DFT results

sodium lanthanum chloride Na3LaCl6 (R-3, no. 148), (11-20) slab, film thickness 14.0 Å
functional: r2SCAN
ionization potential: 7.19 eV

Pb4SnSeTe4 (11-20) (R-3m, no. 166), film thickness 4.5 Å
functional: r2SCAN
surface energy: 0.21 J/m²